DFT results

## Si(111) terminated with 1 ML H (one per top Si atom) and loaded with 5.2 HF/nm², simulation cell with a 1.15 nm² cross-section parallel to the surface
HSE06//r²SCAN+rVV10 results
remark: a rebuilt layer, which a real surface needn't reach; r2SCAN+rVV10 missed its lab check on level shifts
highest occupied level of the slab (relative to vacuum): -6.08 eV
lowest unoccupied level of the slab (relative to vacuum): -4.21 eV